First-principles data

Q: What does r2SCAN+rVV10 give for orthorhombic Zn4In2As3I5 in Cmm2, no. 35?
A: The bulk modulus B_0 is 25 GPa.

Task: estimate the r2SCAN+U result for orthorhombic CuTiO3 in Ibca, no. 73.
Answer: bulk modulus B_0 192 GPa

Task: estimate the DFT-r2SCAN result for hexagonal Sc2Si2Se in P-6m2, no. 187.
Answer: bulk modulus B_0 97 GPa

Task: estimate the DFT-r2SCAN result for cubic Sc3InO6 in Ia-3, no. 206.
Answer: bulk modulus B_0 180 GPa

Task: estimate the DFT-r2SCAN result for cubic HfNi2Zn in Fm-3m, no. 225.
Answer: bulk modulus B_0 170 GPa

Q: What does DFT-r2SCAN give for triclinic HfZr2TiPt4 in P1, no. 1?
A: The bulk modulus B_0 is 181 GPa.

Q: What does DFT-r2SCAN give for monoclinic Ca2Fe2N3 in C2/m, no. 12?
A: The bulk modulus B_0 is 114 GPa.

Q: What does r2SCAN+rVV10 give for trigonal Nd2BiO2 in P-3m1, no. 164?
A: The bulk modulus B_0 is 94 GPa.

Q: What does r2SCAN+rVV10 give for triclinic SiPF7 in P1, no. 1?
A: The bulk modulus B_0 is 9 GPa.

Q: What does r2SCAN+rVV10 give for tetragonal ordered Ga0.75Al0.25As in I-42m, no. 121?
A: The bulk modulus B_0 is 76 GPa.

Q: What does DFT-r2SCAN give for tetragonal NaPtGa2Al4 in P4/mmm, no. 123?
A: The bulk modulus B_0 is 80 GPa.

Q: What does DFT-r2SCAN give for hexagonal Cr9C7N2 in P-6m2, no. 187?
A: The bulk modulus B_0 is 369 GPa.

Q: What does DFT-r2SCAN give for orthorhombic Co7Ni8Ga in Pmm2, no. 25?
A: The bulk modulus B_0 is 212 GPa.

Q: What does DFT-r2SCAN give for orthorhombic GdMnFeO5 in Pbam, no. 55?
A: The bulk modulus B_0 is 184 GPa.

Task: estimate the DFT-r2SCAN result for SnAs2 in C2/m.
Answer: bulk modulus B_0 31 GPa

Q: What does r2SCAN+rVV10 give for tetragonal ordered HgTe0.5S0.5 in I-42d, no. 122?
A: The bulk modulus B_0 is 51 GPa.

Task: estimate the DFT-r2SCAN result for tetragonal MgRu in P4/mmm, no. 123.
Answer: bulk modulus B_0 118 GPa

Q: What does DFT-r2SCAN give for tetragonal CuBO2 in I-42d, no. 122?
A: The bulk modulus B_0 is 226 GPa.

Task: estimate the r2SCAN+rVV10 result for orthorhombic CsGd2CuS4 in Cmcm, no. 63.
Answer: bulk modulus B_0 59 GPa

Q: What does DFT-r2SCAN give for tetragonal YSiS in P4/nmm, no. 129?
A: The bulk modulus B_0 is 91 GPa.

Task: estimate the r2SCAN+rVV10 result for trigonal HgSbTeO6 in P312, no. 149.
Answer: bulk modulus B_0 99 GPa

Task: estimate the r2SCAN+rVV10 result for MoRuSi in F-43m.
Answer: bulk modulus B_0 231 GPa

Q: What does DFT-r2SCAN give for tetragonal Hf4Zr6Rh9AuSn2Bi8 in P-4, no. 81?
A: The bulk modulus B_0 is 133 GPa.

Task: estimate the DFT-r2SCAN result for orthorhombic DyHf3Ir2 in Pmc21, no. 26.
Answer: bulk modulus B_0 134 GPa